r2SCAN ΔSCF on r2SCAN+rVV10 geometries gives an N atom (bonded to 2 C and Ta; N-C 1.45 to 1.46 Å, N-Ta 2.04 Å; one of 2 alike) of intact adsorbed Ta(NMe2)5 on (111) surface of iridium with 25% of its fcc hollows occupied by oxygen in a 2×2 superstructure (adsorbate coverage of 0.98 per nm²) (remark: not checked against measurements; at best metastable, as a reacted form is lower) an initial-state part of the N 1s shift (relative to N bonded to 2 C and Ta in gaseous Ta(NMe2)5, which has several such atoms, after adding the adsorbate-free surface's work function) of 2.10 eV.
B3LYP-D4/C-PCM with no outer waters predicts that aqueous-phase [Ba(C4H5O6)(H2O)8]+ (tricapped trigonal prismatic, singlet, ligand bound by 1 carboxyl O, protonated at alcohol O ×2 and carboxyl O; ligand, in any protonation state: L-tartrate) has a Ba–O_carboxyl bond distance of 2.819 angstrom, a shortest Ba–OH2 bond length of 2.831 angstrom and a longest Ba–OH2 bond length of 2.983 angstrom.